DFT results

Crystal, System, Functional, Remark, Quadrupole coupling C_Q of ²H [MHz], Field-gradient asymmetry η
InGaZnO4 (amorphous), "H atom (of a hydroxyl; nearest O at 0.990 and 1.62 Å; its O has Zn at 1.98 Å (which has 4 O), In at 2.32 Å (6 O), In at 2.37 Å (7 O)) at interstitial H (charge -1; as a hydroxyl; nearest metals In at 2.6 Å, Zn at 2.6 Å, Ga at 2.7 Å, In at 2.7 Å and In at 2.7 Å)", HSE06 on r2SCAN geometries, "such values missed their lab check, which had only other elements; a learned potential made the glass; metals trap two of the electrons, and in HSE06 such forms are almost never as stable as charge +1", 0.210, 0.04